DFT results

r²SCAN-D4//ωB97X-D3(BJ) run on gas-phase dissociative ionization e⁻ + SiCpF2 → SiF2⁺ + Cp + 2 e⁻ (remark: not checked against measurements) finished: 0 K thermochemical limit for the reaction = 11.64 eV
PBE0-D3(BJ)//ωB97X-D3(BJ) run on electron-induced dipolar dissociation of gaseous CF3CH2OCF2CHF2 into CF3CH2OCF2⁺ and CHF2⁻, parent molecule: 1,1,2,2-tetrafluoroethyl 2,2,2-trifluoroethyl ether (remark: not checked against measurements) finished: 0 K thermochemical limit for the reaction = 10.94 eV
CCSD(T)//ωB97X-D3(BJ) run on gas-phase dissociative ionization e⁻ + GeMeF2 → GeMeF⁺ + F + 2 e⁻ (remark: not checked against measurements) finished: 0 K thermochemical limit for the reaction = 12.97 eV
ωB97M-V//ωB97X-D3(BJ) run on appearance of Br⁺ from gaseous SnCl2Br2 under electron impact (co-products: SnCl2Br + 2 e⁻) (remark: not checked against measurements) finished: 0 K thermochemical limit for the reaction = 14.64 eV